Calculated properties

formula, theory, remark, static dielectric constant
"amorphous zinc tin germanium indium oxide (Sn/(Zn+Sn+Ge+In) = 0.25, Ge/(Zn+Sn+Ge+In) = 0.11, In/(Zn+Sn+Ge+In) = 0.07)", r²SCAN, a learned potential made the glass, 14.1
amorphous Hf59Y35Ti6 oxide, r²SCAN, a learned potential made the glass, 19.2
"amorphous Ge–Te–S (15 at.% Ge, 8 at.% Te and 77 at.% S)", r²SCAN, a learned potential made the glass, 6.29
amorphous Zr73Sr14Ta13 oxide, r²SCAN, a learned potential made the glass, 22.1